{"compound": "GaAlAs2 (P-4m2) at a substitutional Si doping level of 1.4×10²¹/cm³ (6.25% of As positions)", "system": "ordered alloy, neutral dopants in a periodic supercell, undoped r2SCAN lattice parameters, without SOC", "method": "TASK on r2SCAN geometries", "remark": "not checked against measurements", "ratio of doped to pristine band group velocity at the Fermi level, with supercell folding corrected for": 1.02, "unfolded spectral weight at the Fermi level [%]": 71, "Si-derived fraction of the band at the Fermi level E_F [%]": 12, "wavefunction weight of the undoped band on the replaced atom at k_F [%]": 4.9}
{"compound": "Ni", "space_group": "Fm-3m", "system": "Ta migration by the vacancy mechanism, path: the lowest for long-range travel, on Ni's site, paired with a vacancy of Ni", "method": "RPBE", "diffusion energy barrier [eV]": 0.99}
{"compound": "Ge(111), with one H on each top Ge atom", "system": "etch step (*Ge)SiH2(OH) + H(g) → *Ge• + SiH3(OH)(g) (H• breaking the last Si-Ge back bond, from the Si side), 1.25 nm² cell", "method": "r2SCAN+rVV10", "zero-point energy correction to the pre-reaction adsorption energy [eV]": 0.02, "ΔZPE of reaction (separated reactants → separated products) [eV]": 0.18}
{"compound": "cubic CZr", "space_group": "Fm-3m", "system": "diffusion of interstitial Nb", "method": "PBEsol on r2SCAN geometries", "remark": "not checked against measurements", "E_m (3D) [eV]": 1.29, "solution energy at the highest saddle point, relative to bulk Nb [eV]": 9.91}
{"compound": "BN", "space_group": "F-43m", "system": "Si on B's site next to a vacancy of N, charge 0, spin 1, about C3v symmetry, nucleus: B with 3 N at 1.54 to 1.56 Å and 1 Si at 2.18 Å, 2.18 Å from the atom with the most spin, mean of 3 alike", "method": "DFT-HSE06", "remark": "in a test radical the isotropic part was over 25% off the all-electron value", "smallest-magnitude principal value of the ¹¹B hyperfine tensor [MHz]": 67.9, "middle ¹¹B hyperfine tensor eigenvalue (ordered by magnitude) [MHz]": 68.9, "largest-magnitude principal value of the ¹¹B hyperfine tensor [MHz]": 108, "core contribution to A_iso(¹¹B) [MHz]": -15.4}
{"compound": "bare m-HfO2(001) surface", "system": "surface Hf atom (bonded to 6 O, and to O of the adsorbate; 1.1 Å below the adsorbate-free surface's top heavy atom) beside intact adsorbed H2O, coverage 0.95 × 10¹⁴ cm⁻²", "method": "r2SCAN+rVV10", "remark": "the surface is metastable, as it has a lower form; at best metastable, as a reacted form is lower", "d_min(Hf–O) [angstrom]": 2.00, "longest Hf-O bond distance [angstrom]": 2.56, "r(Hf_surf–O_ads) [angstrom]": 2.50}
{"compound": "amorphous indium-gallium oxide (1:2 In:Ga)", "system": "O atom (bonded to 1 In and 2 Ga; 1.69 Å from the defect) at interstitial H (charge +1; as a hydroxyl; nearest metals Ga at 2.3 Å, In at 2.6 Å, In at 2.6 Å, Ga at 2.7 Å and Ga at 2.7 Å)", "method": "HSE06 on r2SCAN geometries", "remark": "such values missed their lab check; a learned potential made the glass", "C_Q(¹⁷O) [MHz]": 3.98}
{"compound": "O_i near the a-HfO2/1L-WS2 interface", "system": "3.7 Å deep in the amorphous HfO2 measured from interface #2, number of Hf bonds 2 for charge 0 e and 4 for charge -2 e", "method": "HISS", "remark": "one site in one model; includes a wider rearrangement of the stack; the defect moves or rebonds away from this site; its depth differs with its charge; the same calculation in HSE06 missed its lab check", "0/-2 transition energy above the valence-band top of single-layer WS2 [eV]": 0.87}
{"compound": "GaP (F-43m) with Cd replacing 1.56% of the Ga atoms (3.9×10²⁰ cm⁻³)", "system": "periodic dopants in the neutral charge state, lattice vectors of the r2SCAN-relaxed undoped host, spin-orbit effects omitted", "method": "DFT-r2SCAN", "remark": "not checked against measurements", "undoped-host L-valley offset E_L − E_c [eV]": 0.184, "L-valley energy shift with respect to the CB edge due to doping [eV]": -0.005, "E_c(Γ) − E_CBM in the undoped host [eV]": 0.486, "doping-induced shift of the Γ valley relative to the conduction band edge [eV]": -0.013}
{"compound": "bixbyite In2O3", "system": "N_O-V_In, charge +1, spin 1/2, on the In site with 6 O at a mean 2.19 Å, about C1 symmetry, nucleus: In with 6 O at 2.15 to 2.33 Å, 3.49 Å from the atom with the most spin", "method": "DD-PBE0 on HSE06 geometries", "remark": "this charge is never the stable one", "NQCC of ¹¹⁵In [MHz]": 191, "net unpaired spin inside the atomic Voronoi polyhedron [electrons]": 0.003}
{"compound": "gaseous Ti(allyl)Cl3", "system": "name: (allyl)trichlorotitanium", "method": "binary-encounter-Bethe (BEB) theory on G0W0 levels//ωB97X-D3(BJ)", "remark": "not checked against measurements", "total electron ionization cross section at 10 eV [Å²]": 0.0875, "total electron ionization cross section at 12 eV [Å²]": 0.554, "total electron ionization cross section at 15 eV [Å²]": 3.35, "total electron ionization cross section at 20 eV [Å²]": 8.43, "total electron ionization cross section at 30 eV [Å²]": 15.3, "total electron ionization cross section at 50 eV [Å²]": 20.7}
{"compound": "attack of H3PO4(aq) that breaks the Si–N bond of Si(NH2)3-NH2 (a cluster representing silicon nitride)", "system": "no extra explicit H2O, [etchant] = 1 M, alternative associative pathway, not the lowest found", "method": "ωB97M-V/C-PCM//B3LYP-D4", "remark": "this method missed its lab check; ωB97M-V's Si-N barriers are far below those from measured etch rates", "largest free energy barrier at 25 °C measured from the reactants or any preceding minimum [kJ/mol]": 26.2}